DFT results

1. AlB2-type chromium diboride: DFT-PBEsol lowest ω_opt(Γ) (< 0 if imaginary) 425.4 cm^-1
2. HgAu2SiSeTe3 in P1: PET-OMAD-S (machine-learned potential) lowest ω_opt(Γ) (< 0 if imaginary) 18.19 cm^-1
3. Ni3CoFe in Cmcm: PET-OMat-S (machine-learned potential) lowest ω_opt(Γ) (< 0 if imaginary) 129.6 cm^-1
4. NbTiSb in Pnma: PET-OMat-S (machine-learned potential) lowest ω_opt(Γ) (< 0 if imaginary) 29.28 cm^-1
5. Hf6RhSn2 in P-62m: SevenNet-0 (machine-learned potential) lowest ω_opt(Γ) (< 0 if imaginary) 32.58 cm^-1
6. NiTi4InSe8 in F-43m: DFT-PBEsol lowest ω_opt(Γ) (< 0 if imaginary) 70.13 cm^-1
7. Zn4RbP3 in R-3m: DFT-PBEsol lowest ω_opt(Γ) (< 0 if imaginary) 43.63 cm^-1
8. TiNbN in P4/nmm: DFT-HSE06 lowest ω_opt(Γ) (< 0 if imaginary) 129.7 cm^-1
9. NbRuCoTi in F-43m: DFT-PBEsol (remark: not the ground state) lowest ω_opt(Γ) (< 0 if imaginary) 173.5 cm^-1
10. MoTaC2 in P-6m2: HSEsol lowest ω_opt(Γ) (< 0 if imaginary) 155.2 cm^-1
11. SnZnSe in R3m: SevenNet-0 (machine-learned potential) (remark: doubtful: it relaxed to a cell whose proportions differ from the given one's by over 8%) lowest ω_opt(Γ) (< 0 if imaginary) 26.18 cm^-1
12. NbZrGe in P4/nmm: MACE-MPA-0 (machine-learned potential) lowest ω_opt(Γ) (< 0 if imaginary) 99.83 cm^-1
13. Mn4Co2SnSi in P-4m2: PET-OMat-S (machine-learned potential) lowest ω_opt(Γ) (< 0 if imaginary) 132.9 cm^-1
14. Cr3Te4 in R-3: SevenNet-0 (machine-learned potential) lowest ω_opt(Γ) (< 0 if imaginary) 47.74 cm^-1
15. Pd6ScGe2 in P-62m: DFT-PBEsol lowest ω_opt(Γ) (< 0 if imaginary) 49.95 cm^-1
16. GaRh2Sc in Cmcm: MACE-MPA-0 (machine-learned potential) lowest ω_opt(Γ) (< 0 if imaginary) 57.32 cm^-1
17. Al2CuRh3 in P3m1: MACE-MPA-0 (machine-learned potential) lowest ω_opt(Γ) (< 0 if imaginary) 58.24 cm^-1
18. LaCN2Cl in P2_1/m: DFT-PBEsol lowest ω_opt(Γ) (< 0 if imaginary) 75.90 cm^-1, direction-averaged optical dielectric constant 4.896, direction-averaged n(0) 2.213
19. parawollastonite-type cadmium metasilicate: DFT-r2SCAN lowest ω_opt(Γ) (< 0 if imaginary) 39.80 cm^-1
20. cobalt(II) antimonate in P-31m: DFT-PBEsol lowest ω_opt(Γ) (< 0 if imaginary) 105.6 cm^-1
21. AlZn7Ca2 in P-4m2: SevenNet-0 (machine-learned potential) lowest ω_opt(Γ) (< 0 if imaginary) 51.64 cm^-1
22. Zr4HgC2Bi in P-6m2: MACE-MPA-0 (machine-learned potential) lowest ω_opt(Γ) (< 0 if imaginary) 42.94 cm^-1
23. Ni6PtFe5 in Cmmm: PET-OMat-S (machine-learned potential) lowest ω_opt(Γ) (< 0 if imaginary) 121.1 cm^-1
24. HfAg3NaS4 in P-43m: SOGGA11 lowest ω_opt(Γ) (< 0 if imaginary) 44.60 cm^-1